Simulation summary

formula, space group, case, theory, remark, result
Si on C's site near the interface of SiO2 on the polar faces of 4H-SiC (model 3), -, "3.8 Å into the 4H-SiC from interface 1, the Si face, (0001), of 4H-SiC against SiO2, at a site bonded to 4 Si", DFT-HSE06, one site in one model, "net spin moment (charge state 0) 0.00 μB; length of the Si atom's shortest bond, to Si (charge state 0) 2.147 Å; intrinsic atomic orbital (IAO) charge of the Si atom (charge state 0) -0.24 e"
zirconium, "P63/mmc, no. 194", Zn_{i} diffusion, PBEsol on r2SCAN geometries, not checked against measurements; a lower path may be missing; activation energies built on it missed their lab check, migration barrier (in all three dimensions) 0.21 eV
H interstitial in 10:1:1 (In:Ga:Zn) amorphous In-Ga-Zn oxide, -, model 4 (177 atoms/cell), DD-PBE0 + transition-state theory with r2SCAN prefactors, "a learned potential made the glass; the activation energy is too high, to judge by measurements", "log10 of the defect's diffusivity in cm²/s (charge +1, at 100 °C) -21.0; log10 of the defect's diffusivity in cm²/s (charge +1, at 200 °C) -17.1; log10 of the defect's diffusivity in cm²/s (charge +1, at 300 °C) -14.5; log10 of the defect's diffusivity in cm²/s (charge +1, at 400 °C) -12.6"
"bismuth impurity at the asymmetric Σ9 CSL boundary on (111)/(-1-15), tilted about [1-10], in fcc Cu", -, area per solute atom of 1.00 nm², DFT-r2SCAN, only its sign was checked against measurements, Rice-Wang change in the work of separation per solute atom (negative if embrittling) (solute left where the cleavage finds it) -1.75 eV; change in the work of separation per area (solute left where the cleavage finds it) -0.28 J/m²
AlTi2C, "P63/mmc, no. 194", "V_Al–He complex, nearest neighbors of He: 3 Ti", DFT-r2SCAN, "rough, from a coarse k-mesh", relaxation volume -0.1 Å³
CH3CH2OH* dissociation to CH3CH2O* + H* on (CH3)3CN/Mo(110) with 2.9 (CH3)3CN species/nm², -, surface cell area 1.75 nm², rev-vdW-DF2, -, O-H distance in the transition state (breaking bond) 1.17 Å; magnitude of the transition state's imaginary frequency (rigid slab) 1093 cm-1; net Bader charge on the adsorbate in the transition state -0.34 e; zero-point correction to the forward barrier -0.15 eV
"a 6-atom Re cluster on a free monolayer of MoS2, with one top S in 16 missing", -, "lowest form found, unreacted with the surface", rev-vdW-DF2, the same calculation in r2SCAN+rVV10 missed its lab check; each separated part has a vacancy of its own, binding energy per atom against isolated adatoms (positive if bound) 1.02 eV
Se-doped wurtzite ZnO (8.33% anion substitution), -, "zero stress, Zn48O44Se4 supercell, lowest-energy unconstrained polarization switching path found for 48 formula units", DFT (LDA), not checked against measurements, switching barrier 66.9 meV per formula unit
gaseous MoCl4(NMe2), -, name: tetrachloro(dimethylamido)molybdenum, binary-encounter-Bethe (BEB) theory on Hartree-Fock orbitals with an ωB97M-V threshold, not checked against measurements, total electron-impact ionization cross section at 10 eV 0.0974 Å²; total electron-impact ionization cross section at 12 eV 0.500 Å²; total electron-impact ionization cross section at 15 eV 2.87 Å²
the aqueous equilibrium [Ru(C2H3O2)(H2O)5]⁺ + C2H3O2⁻ ⇌ [Ru(C2H3O2)2(H2O)4] + H2O, -, "ligand, in any protonation state: acetate", ωB97M-V/C-PCM//B3LYP-D4 with no outer waters, the same calculation in ωB97M-V/SMD missed its lab check, log10 of the binding constant at 25 °C 11.3
AlGa3P4, "P-43m, no. 215", "substitutional Pt impurity at the Ga site (Pt_{Ga}), alloy with ordered site occupancies", r2SCAN with HSE06 band edges, such peaks were too low in GaN, emission peak if radiative (hole capture at charge -1) 0.95 eV
amorphous SrTiO3, -, "reaction Sr-O + HF → Sr-F + H-O of one molecule with one Sr-O bond, at one 2.55 Å bond picked for a low transition state, with the attacked Sr bonded to 6 O, and the leaving O to 1 Ti and 3 Sr at angles of 93°, 100° and 143° to the bond", r2SCAN+rVV10, a learned potential made the glass, calculated gap of the cell at Γ (before the molecule comes) 3.48 eV
HfO2/SiO2/Si0.75Ge0.25(001) (channel strained to Si), -, "O atom (bonded to 2 Si at 1.61 to 1.62 Å with an angle of 152°; 3.0 Å from the defect's centre; 2.4 Å into the amorphous SiO2 from the Si0.75Ge0.25/SiO2 interface at the channel's upper face) at a Si dangling bond (backed by one Ge, one O and one Si) with added S (charge -1; 0.2 Å into the Si0.75Ge0.25 from the Si0.75Ge0.25/SiO2 interface at the channel's upper face) in a stack", PBEsol ΔSCF on HSE06 geometries, atoms' shifts narrowly missed their lab check; one small model of the interface; the alloy is an ordered stand-in, core-level O 1s binding-energy shift (relative to the same atom without the defect) -0.39 eV; initial-state part of the O 1s shift (relative to the same atom without the defect) -0.32 eV; final-state (screening) part of the O 1s shift (relative to the same atom without the defect) -0.07 eV
hexagonal lanthanum oxide, -, "substitutional Ni impurity at the La site (Ni_{La}), μ_tot(q = 0) = 3 μB, μ_tot(q = -1) = 2 μB", DD-r2SCAN, "such barriers missed their lab check, and real ones can be far lower", Marcus capture barrier (electron capture at charge 0) 1.23 eV
C on Si's site with added H near the interface of Si4O5N2 on Si(001), -, 3.5 Å into the Si from interface 1, DFT-HSE06, one site in one model; this method missed its lab check, isotropic Si-29 hyperfine coupling of the atom with the most spin (charge state 0) -221.1 MHz
lone sodium adatom on the bare (-111) facet of monoclinic-phase ZrO2, -, -, transition-state theory on PBEsol with r2SCAN+rVV10's prefactor, the same calculation in r2SCAN+rVV10 missed its lab check on barriers, rate per path of hopping in the easiest direction (25 °C) 110000 s⁻¹; rate per path of hopping in the easiest direction (100 °C) 3.8e+06 s⁻¹; rate per path of hopping in the easiest direction (250 °C) 2.1e+08 s⁻¹; rate per path of hopping in the easiest direction (400 °C) 1.9e+09 s⁻¹